r2SCAN predicts that the (100) face of Au₂Pd₆Pt in #12 (4.2 Å thin film) has a mean distance to the closest neighbouring atom of 2.698 Å, a z_max − z_min of the slab's atomic positions of 2.828 Å and a minimum nearest-neighbour distance of 2.604 Å.
PBEsol predicts that Sn₂BaGe₂ in #139 (remark: without LO-TO splitting) has a highest Γ-point phonon frequency of 143 cm^-1.